PBEsol on r²SCAN geometries run on IrO₂ (space group #136), solute V atoms, rich limits set by the pure elements or spontaneous vacancies, ignoring other compounds (remark: the same calculation in r2SCAN missed its lab check) finished: equilibrium Ea for Ir-vacancy-assisted diffusion from the ground-state site, Ir-rich = 6.92 eV, activation energy for Ir-vacancy-mediated diffusion at equilibrium under O-rich conditions, referenced to the most stable site = 4.27 eV